Simulation summary

| compound | case | theory | theoretical bandgap [eV] | measured |
|---|---|---|---|---|
| cubic BaTiO3 | uniaxial [001] strain of +2%, laterally clamped | LDA | 1.64 | unstrained BaTiO3 (Pm-3m): band gap = 3.41 eV (thermal gap from high-temperature equilibrium conductivity (above 600 C), conductivity minimum vs PO2) |